Simulation summary

## NaNS2O4F2 (space group #14)
DFT-r2SCAN results
energy above hull (E_hull): 109 meV/atom
energy of cohesion: 3.94 eV atom⁻¹
volumetric mass density: 2.34 g/cm^3

## Mg5NpN5 (space group #12)
DFT-HSE06 results
computed minimum direct band gap: 1.33 eV